We ran r²SCAN on Cl4Rb2Se in I4/mmm, No. 139 and found that its magnetic moment is 0.00 μ_B/atom.
We ran r²SCAN on CaPt2Sc in P4/mmm, No. 123 and found that its mass per unit volume is 10.22 g cm⁻³, its ΔE vs. competing phases is -1 meV atom⁻¹, its E_coh per atom is 5.52 eV per atom and its Fermi-level density of states is 0.44 per eV per atom.
We ran G₀W₀@r2SCAN (with r2SCAN's spin-orbit coupling added) on chalcopyrite AgAlSe2 and found that its computed smallest direct gap from G0W0 with spin-orbit coupling is 2.57 eV and its computed difference between the direct and fundamental band gaps (G0W0+SOC) is 0.00 eV.
We ran r²SCAN on the (011) surface of Nb36IrSi23 in Pmm2 and found that its surface energy per unit area is 2.21 J m⁻².
We ran r²SCAN on Sc11Ga20MoO48 in F222 (remark: the magnetic order is undecided) and found that its magnetic moment is 0.01 μ_B/atom.
When In2S4Sc in R-3m, No. 166 is calculated with r2SCAN+rVV10, the exfoliation energy (E_exf) is 17.9 meV/Å^2 and the E_exf (no vdW term) is 4.37 meV/Å^2.
We ran r2SCAN (on a learned potential's structures, which DFT didn't relax again where its forces were small, with any size correction from that potential's own relaxations) on EuAg4Ga in Cmmm (ion: Ag, by: vacancy, directions: 1) and found that its migration energy for vacancy-mediated Ag diffusion along the most favorable pathway is 0.65 eV.
We ran HSE on AgAl3Sb2Te2 in P-4m2, No. 115 and found that its computed band gap is 1.57 eV.
When the (10-10) surface of NiAuSb2 in P-3m1 is calculated with RPA, on RPBE's structures, the RPA adsorption energy of OH is 0.49 eV.
We ran r2SCAN+rVV10 on GeSi2S6 in C2/c and found that its volume is 22.2 A^3/atom.
We ran rev-vdW-DF2 on ordered Ta2Se0.5S0.5 in P4mm, No. 99 and found that its mass per unit volume is 12.92 g cm⁻³, its ΔE vs. competing phases is 25 meV atom⁻¹ and its Fermi-level density of states is 0.60 per eV per atom.
When MnNa2O4Si in Pc, No. 7 is calculated with r2SCAN+U, the computed minimum vertical gap between the valence and conduction bands is 3.07 eV.